Simulation summary

| Crystal | Symmetry | Case | Method | Remark | Maximum zone-center phonon frequency (no LO-TO splitting) [cm⁻¹] |
|---|---|---|---|---|---|
| TaV₂N | #12 | - | MACE-MPA-0 (machine-learned potential) | without LO-TO splitting | 483 |
| Lu₁₀CuAu | #139 | - | r²SCAN | without LO-TO splitting | 118 |
| SrCuInSe₃ | #11 | - | r²SCAN | without LO-TO splitting | 201 |
| WH | #194 | (0001) in-plane biaxial strain of -4.5% | HSE06 | without LO-TO splitting | 1150 |
| RbNa₂TaSe₄ | #121 | at 2 GPa | r²SCAN | without LO-TO splitting | 281 |
| Ta₃TiW₄ | #65 | - | PBEsol | without LO-TO splitting | 273 |
| SiBr₄ | #121 | at 1 GPa | rVV10 | without LO-TO splitting | 443 |
| Cs₅AuO₂Te | #123 | - | GAM | without LO-TO splitting | 494 |